Computed values

ordinary near-interfacial Si–Si bond in a SiO₂-on-Si₀.₅Ge₀.₅(001) stack (Si₀.₅Ge₀.₅ strained to a∥ = a_Si), 1.4 Å into the Si0.5Ge0.5 from interface 1, at a site bonded to 1 Ge + 1 O + 2 Si | r²SCAN (remark: one site in one model; shallow levels aren't counted) | charge state stable throughout the band gap of Si₀.₅Ge₀.₅: 0.00 e
Si dangling bond (backed by one Ge, one O and one Si) with added OH near the interface of HfO2/SiO2 on Si0.5Ge0.5(001) strained to Si, 0.6 Å into the Si0.5Ge0.5 from interface 1, the upper (001) face of Si0.5Ge0.5 against SiO2 | HSE (remark: one site in one model; shallow levels aren't counted; a lower structure may be missing) | charge state stable throughout the band gap of Si₀.₅Ge₀.₅: 0.00 e